{"compound": "silver iodide (110)/InGaSb2(100) [zincblende (110)] interface, coincidence cell 3", "method": "HSE06", "remark": "this method missed its lab check", "band offset VBM(AgI) − VBM(InGaSb2) [eV]": -0.97, "band offset CBM(AgI) − CBM(InGaSb2) [eV]": 1.19}
{"compound": "manganese sulfide (100)/strontium oxide (100) interface", "method": "r²SCAN+rVV10 with HSE06 band edges", "band offset VBM(MnS) − VBM(SrO) [eV]": 2.52, "band offset CBM(MnS) − CBM(SrO) [eV]": 0.56}
{"compound": "Zr2N2S(0001)/cubic gallium nitride (110) interface", "method": "r²SCAN+rVV10 with HSE06 band edges", "band offset VBM(Zr2N2S) − VBM(GaN) [eV]": 0.79, "band offset CBM(Zr2N2S) − CBM(GaN) [eV]": -0.78}
{"compound": "potassium fluoride (100)/rhombohedral germanium telluride (11-20) interface", "method": "r²SCAN+rVV10 with HSE06 band edges", "band offset VBM(KF) − VBM(GeTe) [eV]": -3.31, "band offset CBM(KF) − CBM(GeTe) [eV]": 4.38}
{"compound": "cubic strontium zirconate (100)/CdZnTe2(001) [zincblende (100)] interface", "method": "r²SCAN+rVV10 with HSE06 band edges", "band offset VBM(SrZrO3) − VBM(CdZnTe2) [eV]": -2.39, "band offset CBM(SrZrO3) − CBM(CdZnTe2) [eV]": 0.93}
{"compound": "silicon carbide (110) (F-43m)/cubic gallium nitride (110) interface", "method": "HSE06", "band offset VBM(SiC) − VBM(GaN) [eV]": 0.72, "lab value": "the interface of SiC with GaN: valence band offset 1.02 eV (in size, on 6H-SiC, type-II)"}
{"compound": "magnesium orthosilicate (010)/IGZO(11-20) interface", "method": "r²SCAN+rVV10 with HSE06 band edges", "band offset VBM(Mg2SiO4) − VBM(InGaZnO4) [eV]": -0.89, "band offset CBM(Mg2SiO4) − CBM(InGaZnO4) [eV]": 2.91}
{"compound": "strontium bromide (110)/barium triselenide (101) interface", "method": "r²SCAN+rVV10 with HSE06 band edges", "band offset VBM(SrBr2) − VBM(BaSe3) [eV]": -1.90, "band offset CBM(SrBr2) − CBM(BaSe3) [eV]": 1.76}
{"compound": "tetragonal hafnium oxide (101)/silver aluminum telluride (101) interface", "method": "r²SCAN+rVV10 with HSE06 band edges", "band offset VBM(HfO2) − VBM(AgAlTe2) [eV]": -2.97, "band offset CBM(HfO2) − CBM(AgAlTe2) [eV]": 1.38}
{"compound": "KErTe2(10-14)/tetragonal germanium dioxide (100) interface", "method": "r²SCAN+rVV10 with HSE06 band edges", "remark": "4f levels left out", "band offset VBM(KErTe2) − VBM(GeO2) [eV]": 3.47, "band offset CBM(KErTe2) − CBM(GeO2) [eV]": 1.36}
{"compound": "BiGaO3(001)/BaSiN2(010) interface", "method": "r²SCAN+rVV10 with HSE06 band edges", "band offset VBM(BiGaO3) − VBM(BaSiN2) [eV]": -2.70, "band offset CBM(BiGaO3) − CBM(BaSiN2) [eV]": -3.90}
{"compound": "F-43m InSb(110) on I-42d AgInTe2(110)", "method": "r²SCAN+rVV10 with dielectric-dependent hybrid r²SCAN band edges", "remark": "not checked against measurements", "band offset VBM(InSb) − VBM(AgInTe2) [eV]": 0.50, "band offset CBM(InSb) − CBM(AgInTe2) [eV]": -0.35}